Computed values

HSE06-D3(BJ)//r2SCAN+rVV10 gives the etch step CCl4(g) → CCl3 (near the surface, with no covalent bond to it) + Cl (on 1 Si), with the surface's N-Si and N-Si parted (CCl4 breaking its C-Cl bond) on pristine β-Si3N4(10-10) (1.32 nm² supercell) a computed Eg of the thin slab before reaction, surface states included of 2.74 eV, a slab HOMO energy vs. vacuum before the reaction step of -5.70 eV and a slab LUMO energy vs. vacuum before the reaction step of -2.96 eV.
HSE06-D3(BJ)//r2SCAN+rVV10 gives the reaction O-H* + TiBr4 → O-TiBr3* + HBr (first ligand exchange) on hydroxylated α-Al2O3 (0001) with a bridging OH density of 15.3 nm⁻² (1.37 nm² surface cell) a computed thin-slab Eg including surface states prior to reaction of 5.65 eV, a slab HOMO energy vs. vacuum before reaction of -6.32 eV, an energy of the slab's lowest unoccupied state relative to the vacuum level before reaction of -0.67 eV, a computed HOMO–LUMO gap of the thin slab after reaction (including surface states, any gaseous by-product removed) of 3.50 eV, an energy of the slab's highest occupied state with respect to vacuum after reaction and desorption of any gaseous byproduct of -7.38 eV and a post-reaction slab LUMO (vs. vacuum, any volatile product removed) of -3.89 eV.
HSE06-D3(BJ)//r2SCAN+rVV10 gives the etch step (*Si)(*SiH)2Si(OH) + H2O(g) + NH3(g) → (*SiH)2Si(OH)2 + *SiH + NH3(g) (H2O breaking the Si-Si back bond, with NH3 as the proton's relay) on (110) surface of silicon with every outermost atom terminated by a single hydrogen atom (1.25 nm² supercell) (remark: its k-points omit Γ, so the gap may be too wide) a computed Eg of the thin slab before reaction, surface states included of 2.51 eV, a slab HOMO energy vs. vacuum before the reaction step of -5.63 eV, a slab LUMO energy vs. vacuum before the reaction step of -3.12 eV, a computed HOMO–LUMO gap of the thin slab after the step (including surface states, any gaseous product removed) of 2.54 eV, a slab HOMO energy vs. vacuum after reaction, with any gas-phase product removed of -5.45 eV and an E_LUMO of the reacted slab (E_vac = 0, any gas product removed) of -2.91 eV.
HSE06-D3(BJ)//r2SCAN+rVV10 gives the reaction O-TaCl2(OH)2* + H2O → O-TaCl(OH)3* + HCl (co-reactant's ligand exchange; following O-H* + TaCl5 → O-TaCl4* + HCl and then O-TaCl4* + H2O → O-TaCl3(OH)* + HCl and then O-TaCl3(OH)* + H2O → O-TaCl2(OH)2* + HCl; the grafted Ta is bonded to one O and one OH of the surface) on α-cristobalite SiO2(101) with 4.9 single silanols per nm² (1.63 nm² cell) (remark: the saddle may be that of another motion) a computed thin-slab Eg at the TS including surface states of 5.68 eV.